Simulation summary

Li4ZnP2 (No. 166)
functional: PBEsol
share of the other modes' expansion at 300 K that stiffening modes cancel, by PBEsol: 0.0 %
product of the bulk modulus at 0 K and the squared mean linear expansion at 300 K by PBEsol: 43.9 J/(m³ K²)